Calculated properties

niobium telluride (Nb<sub>2</sub>Te) in P4/nmm by rVV10 → lowest optical phonon at the zone centre (negative if imaginary) 36.66 cm⁻¹
RbCO3 in R-3c by HSE06 → lowest optical phonon at the zone centre (negative if imaginary) 43.82 cm⁻¹
magnesium gallium tin oxide (MgGa<sub>2</sub>SnO<sub>6</sub>) in R3 by PBEsol → lowest optical phonon at the zone centre (negative if imaginary) 156.5 cm⁻¹, mean electronic relative permittivity 4.279, long-wavelength refractive index (mean over directions) 2.069, birefringence (extraordinary less ordinary index) -0.036
InAl<sub>4</sub>AsSb<sub>4</sub> in R3m by PET-OMAD-S (machine-learned potential) → lowest optical phonon at the zone centre (negative if imaginary) 34.19 cm⁻¹
Ta3Mo in Immm, on the lattice of Zr3Mo by PBEsol → lowest optical phonon at the zone centre (negative if imaginary) 95.16 cm⁻¹
Al<sub>5</sub>PAs<sub>2</sub>Sb<sub>2</sub> in Imm2 by r2SCAN → lowest optical phonon at the zone centre (negative if imaginary) 63.57 cm⁻¹
MnFe2Si in Fm-3m, -0.75% uniaxial strain along [001] by HSE06 (remark: doubtful) → lowest optical phonon at the zone centre (negative if imaginary) 146.3 cm⁻¹
hafnium titanium carbide (Hf<sub>2</sub>TiC<sub>3</sub>) in I4/mmm by PBEsol → lowest optical phonon at the zone centre (negative if imaginary) 136.8 cm⁻¹, resistivity from phonons at 300 K (in the basal plane) 20.27 μΩ cm, resistivity from phonons at 300 K (along c) 18.55 μΩ cm, electron-phonon coupling constant λ 0.208, electrons' mean free path at 300 K 17.57 nm
aluminum indium phosphide (AlIn<sub>3</sub>P<sub>4</sub>) in P-43m, uniaxial strain ε = -1% along [111] by PBEsol → lowest optical phonon at the zone centre (negative if imaginary) 63.32 cm⁻¹
intermetallic Mg<sub>4</sub>ZnAl in I422 by HSE06 → lowest optical phonon at the zone centre (negative if imaginary) 106.2 cm⁻¹
MgHg2Zn3S6 in P3m1 by PBEsol → lowest optical phonon at the zone centre (negative if imaginary) 21.07 cm⁻¹
intermetallic LaScPt<sub>2</sub>Zn in I-4m2, under biaxial strain of +3% in the (001) plane by PBEsol → lowest optical phonon at the zone centre (negative if imaginary) 67.72 cm⁻¹